1. dyscrasite (Ag3Sb) (space group Pmm2, #25), (001) surface plane, terminated by a half-occupied layer of Sb, with Ag beneath: DFT-r2SCAN γ_avg 0.46 J/m^2, average tensile surface stress (τ11 + τ22)/2 0.3 N/m
2. MnCu3 (space group Pm-3m), neutral Cu vacancy, Cu-rich: DFT-r2SCAN formation energy 1.07 eV
3. YbPdGa (space group Pnma, #62), (100) surface plane, Yb-terminated, with Ga beneath: DFT-r2SCAN surface energy per unit area 1.21 J/m^2
4. Al(IO3)3 (space group P63, #173), (10-10) surface plane, O-terminated, with O, I and O beneath, from the bulk band edges: DFT-HSE06 electron affinity χ 4.45 eV
5. CoPd2Se2 (space group Ibam), (101) surface, ending in Pd over Se: DFT-r2SCAN sphere-integrated magnetic moment of the topmost cobalt atoms 1.78 Bohr magnetons
6. Y5Ge1.5Sn1.5 (space group P63/mcm, #193), randomly substituted solid solution: DFT-r2SCAN formation energy from the elements -0.88 eV atom⁻¹
7. La2TeI2 (space group R-3m, #166): r²SCAN+rVV10 layer strain upon isolation from the bulk 0.0 %, bulk layer spacing d 10.91 Å, closest interlayer contact distance 4.22 Å
8. Mn2Co21B6 (space group Fm-3m), (111) surface, ending in Co over 7 Co and, on the other side, ending in Mn over 3 B: DFT-r2SCAN γ_avg 2.36 J/m^2, average tensile surface stress (τ11 + τ22)/2 2.6 N/m